Simulation summary

| Compound | System | Functional | Alloy formation energy referenced to the corresponding Mo2SeS3 and Mo2Te3Se sheets [meV/atom] |
|---|---|---|---|
| Mo4Te5Se2S | sheet | HSE06 hybrid DFT | 0.866 |